DFT results

| formula | symmetry | system | functional | remark | result |
|---|---|---|---|---|---|
| HfMg₂Zn₃ | - | (101) film, ≈12-Å-thick layer, film plane {310} in the underlying cubic frame, outermost Mg exchanged for Li | HSE12+SOC | - | density of states within about 0.2 eV of the Fermi level 0.361 states/eV per atom |
| tetragonal CuLa₄Zn(110) surface | #123 | film 5.2 angstroms in thickness | WC | - | density of states within about 0.2 eV of the Fermi level 1.406 states/eV per atom |
| orthorhombic CoV₅ | #65 | - | DFT (LDA) | - | density of states within about 0.2 eV of the Fermi level 0.969 states/eV per atom |
| monoclinic Co₂La₃Ni₄ | #12 | - | DFT-PBEsol | - | density of states within about 0.2 eV of the Fermi level 0.875 states/eV per atom; shear modulus (Hill average) 31.90 GPa; Young's modulus (Hill average) 86.67 GPa; Poisson's ratio (Hill average) 0.359; longitudinal speed of sound in a polycrystal 4.314 km/s; transverse speed of sound in a polycrystal 2.025 km/s |
| orthorhombic CaIn₂Ir(010) surface | #63 | film 10.4 angstroms in thickness | vdW-DF-C09 | doubtful | density of states within about 0.2 eV of the Fermi level 0.490 states/eV per atom |
| tetragonal Ru₃Ta₂(110) surface | #139 | film 8.9 angstroms in thickness | rMS-RPBEl | - | density of states within about 0.2 eV of the Fermi level 0.912 states/eV per atom |
| AsNi₃S | - | (010) film, around 13 Å in thickness, indices relative to the ordered structure's axes, outermost S exchanged for Te | GAM | - | density of states within about 0.2 eV of the Fermi level 0.687 states/eV per atom |
| LaPtBN | P4/nmm | (100) surface, 9.5 Å film | rMS-RPBEl | doubtful | density of states within about 0.2 eV of the Fermi level 0.396 states/eV per atom |
| hexagonal AuCa₃Ge₂In₃(101̄0) surface | #189 | film 12.7 angstroms in thickness | optB88-vdW | - | density of states within about 0.2 eV of the Fermi level 0.353 states/eV per atom |
| monoclinic Ni₂Si₂TiW(010) surface | #11 | film 3.6 angstroms in thickness | DFT (LDA) | - | density of states within about 0.2 eV of the Fermi level 0.942 states/eV per atom |
| Au2Ag3Zn6 | - | (001) film, about 10 Å thick (on the ordered crystal's own axes), with Hg for the outermost Au | r²SCAN-L | doubtful | density of states within about 0.2 eV of the Fermi level 0.349 states/eV per atom |
| trigonal AuBi₂Cu₃Sn₂(112̄0) surface | #156 | film 10.7 angstroms in thickness | DFT-r2SCAN | - | density of states within about 0.2 eV of the Fermi level 0.377 states/eV per atom |
| monoclinic AuCoHf₂(010) surface | #11 | film 6.2 angstroms in thickness | HSEsol | - | density of states within about 0.2 eV of the Fermi level 0.599 states/eV per atom |
| hexagonal Al₃Co₂PtZr₃ | #189 | - | DFT-r2SCAN | - | density of states within about 0.2 eV of the Fermi level 0.535 states/eV per atom |
| LaRuZn | - | (10-10) film, around 12 Å in thickness, indices relative to the ordered structure's axes, outermost La exchanged for Y | optB88-vdW | - | density of states within about 0.2 eV of the Fermi level 0.680 states/eV per atom |
| MgLaCuZn | F-43m | - | DFT-r2SCAN | - | density of states within about 0.2 eV of the Fermi level 0.482 states/eV per atom; mean Fermi velocity 4.522 10⁵ m/s |
| ZrTe2 | R-3m | sheet, 4 layers | r²SCAN+D3(BJ) | - | density of states within about 0.2 eV of the Fermi level 0.219 states/eV per atom |
| monoclinic C₅Ta₂Zr₃(100) surface | #12 | film 4.7 angstroms in thickness | HSEsol | - | density of states within about 0.2 eV of the Fermi level 0.689 states/eV per atom |
| CaPd4Sn2 | I4/mcm | (101) surface, 11.6 Å film | optPBE-vdW | - | density of states within about 0.2 eV of the Fermi level 0.454 states/eV per atom |
| Pt4In | I4/m | (100) surface, 9.4 Å film | HISS | - | density of states within about 0.2 eV of the Fermi level 0.419 states/eV per atom |
| V5W4Ru | P4/mmm | - | DFT-PBEsol | - | density of states within about 0.2 eV of the Fermi level 0.575 states/eV per atom; shear modulus (Hill average) 94.22 GPa; Young's modulus (Hill average) 253.1 GPa; elastic constant C11 441.7 GPa; elastic constant C12 184.2 GPa; elastic constant C13 178.8 GPa |
| orthorhombic BiIn | #59 | - | DFT-PBEsol | - | density of states within about 0.2 eV of the Fermi level 0.486 states/eV per atom; mean Fermi velocity 9.798 10⁵ m/s |
| monoclinic Nb₄Ru | #12 | - | r²SCAN+SOC | - | density of states within about 0.2 eV of the Fermi level 0.710 states/eV per atom |
| In₄MgSr₅ | - | (110) film, ~9 Å thick, outermost In replaced by Al | DFT-HSE06 | - | density of states within about 0.2 eV of the Fermi level 0.610 states/eV per atom |
| hexagonal AuC₂Nb₄Si(112̄0) surface | #187 | film 4.8 angstroms in thickness | DFT-PBEsol | - | density of states within about 0.2 eV of the Fermi level 0.556 states/eV per atom |
| Al₅Co₂Ir₂Ni | - | (110) film, thickness ≈ 8 Å, indexed as {101} in the underlying tetragonal cell, Pt substituted for the outermost Al | DFT-r2SCAN | - | density of states within about 0.2 eV of the Fermi level 0.443 states/eV per atom; spin polarisation near the Fermi level -8.75 %; largest spin moment on one atom 1.706 μB |
| tetragonal GeLaNNi(100) surface | #129 | film 7.6 angstroms in thickness | DFT-r2SCAN | - | density of states within about 0.2 eV of the Fermi level 0.529 states/eV per atom |
| tetragonal Al₃BaZn(100) surface | #119 | film 13.4 angstroms in thickness | DFT-r2SCAN | doubtful: the k-mesh, or the interpolation on it, may be too coarse | density of states within about 0.2 eV of the Fermi level 0.425 states/eV per atom |
| tetragonal Co₄PdSc₅(110) surface | #123 | film 4.3 angstroms in thickness | r²SCAN+rVV10 | - | density of states within about 0.2 eV of the Fermi level 1.017 states/eV per atom |
| hexagonal CrPPd(101̄0) surface | #189 | film 10.9 angstroms in thickness | DFT-r2SCAN | - | density of states within about 0.2 eV of the Fermi level 0.400 states/eV per atom; spin polarisation near the Fermi level 20.75 %; largest spin moment on one atom 3.505 μB |
| Au4In | I4/m | (100) surface, 13.2 Å film | DFT-r2SCAN | - | density of states within about 0.2 eV of the Fermi level 0.268 states/eV per atom |
| monoclinic AlGeSc | #12 | - | HSE12+SOC | - | density of states within about 0.2 eV of the Fermi level 0.275 states/eV per atom |